DFT results

Within r2SCAN+rVV10, Ca2N [R-3m] is found to have a smallest principal plasma frequency ħω_p of 0.90 eV, a flat-surface absorptance averaged over the solar spectrum of 67 % and a visible light transmittance of a 20 nm thick film of 49 %. Within r2SCAN+rVV10, MgSnN2 [Pna21] is found to have a highest hole effective mass in any crystal direction of 2.94 mₑ, a splitting between the top two valence bands at the VBM of 0.10 eV, a minimum energy separation to the next conduction band for states near the CBM of 2.47 eV and a minimum splitting between the top two valence bands near the VBM of 0.02 eV. rhombohedral ThB2C [R-3m] was studied in DFT-r2SCAN, where its calculated energy band gap equals 0.00 eV. Within DFT-HSE06, RhPS [P213] is found to have a calculated energy band gap of 2.25 eV.